DFT results

Calculations on an O atom (bonded to 1 In, 1 Ga and 2 Zn; 3.48 Å from the defect) at an O vacancy (charge +2; the missing O was bonded to 2 Ga and 1 Zn; nearest metals Ga at 2.5 Å, Ga at 2.9 Å, Zn at 3.0 Å, Ga at 3.6 Å and In at 3.8 Å) in low-density amorphous InGaZnO4 (4.75 g/cm³) with LAK on r2SCAN geometries (remark: such values missed their lab check; a learned potential made the glass) yield a C_Q(¹⁷O) of 3.24 MHz.